{"formula": "Ca2Ir3As4", "sg": "P4mm", "xc": "MACE-MPA-0 (machine-learned potential)", "ΔE_f [eV atom⁻¹]": -0.60}
{"formula": "Ru4FeAl3", "sg": "P4/mmm", "case": "-2.25% uniaxial strain along [001]", "xc": "DFT-PBEsol", "density of states N(E) averaged over approximately E_F ± 0.4 eV [states/eV per atom]": 0.661, "largest on-site spin moment [Bohr magnetons]": 2.440, "energy relative to the unstrained structure [meV atom⁻¹]": 5.613, "tension-positive uniaxial stress [GPa]": -5.993}
{"formula": "Tl2PdF3Br", "sg": "Amm2", "case": "+6.75% shear strain between [001] and [100]", "xc": "DFT-HSE06", "calculated min. direct gap [eV]": 2.937, "energy relative to the unstrained structure [meV atom⁻¹]": 1.184, "σ_shear [GPa]": 0.239}
{"formula": "alpha-oxygen (O)", "case": "+1% uniaxial strain along [010]", "xc": "rVV10", "largest on-site spin moment [Bohr magnetons]": 0.645, "energy relative to the unstrained structure [meV atom⁻¹]": 0.031, "tension-positive uniaxial stress [GPa]": 0.056}